{"formula": "trigonal MgSiTeO6", "sg": "P-31c", "xc": "r2SCAN", "ρ_calc [g/cm³]": 4.99, "decomposition energy (negative if stable) [meV/atom]": 48, "cohesive energy per atom [eV atom⁻¹]": 4.99}